First-principles data

r²SCAN+rVV10 gives the 180° domain wall on (010) in polar orthorhombic (Pca21) Hf0.5Zr0.5O2 (with the tetragonal pattern reversed and the polar layers in register, which is locally Pbca, cations ordered in planes that alternate along c, at +1% biaxial strain across the polar axis) a mean bond length of Hf (inside a domain) of 2.154 Å, a mean bond length of Zr (inside a domain) of 2.169 Å, a mean bond length of Hf (at the wall) of 2.151 Å, a mean bond length of Zr (at the wall) of 2.167 Å, a mean bond length of Hf (at the moving wall's transition state) of 2.143 Å and a mean bond length of Zr (at the moving wall's transition state) of 2.158 Å.
r²SCAN+rVV10 gives the 180° polarization domain wall on the (010) plane of orthorhombic HfO₂ (space group No. 29, Pca2_1) (-1% biaxial strain across the polar axis, wall with polar layers in register and the tetragonal pattern reversed (locally Pbca)) a mean bond length of Hf (inside a domain) of 2.134 Å, a mean bond length of Hf (at the wall) of 2.132 Å and a mean bond length of Hf (at the moving wall's transition state) of 2.170 Å.
r²SCAN+rVV10 gives the 180° polarization domain wall on the (010) plane of orthorhombic Hf₀.₉₂₉Ti₀.₀₇₁O₂ (space group No. 29, Pca2_1) (opposite tetragonal pattern on the two sides, polar layers in registry, local Pbca structure, one random alloy configuration, 168-site supercell) a mean bond length of Hf (inside a domain) of 2.141 Å, a mean bond length of Ti (inside a domain) of 2.077 Å and a mean bond length of Hf (at the wall) of 2.141 Å.
r²SCAN+rVV10 gives the 180° polarization domain wall on the (010) plane of orthorhombic Hf₀.₉₆₄La₀.₀₁₈Ta₀.₀₁₈O₂ (space group No. 29, Pca2_1) (opposite tetragonal pattern on the two sides, polar layers in registry, local Pbca structure, one random alloy configuration, 168-site supercell) a mean bond length of Hf (inside a domain) of 2.146 Å, a mean bond length of La (inside a domain) of 2.382 Å, a mean bond length of Ta (inside a domain) of 2.069 Å and a mean bond length of Hf (at the wall) of 2.145 Å.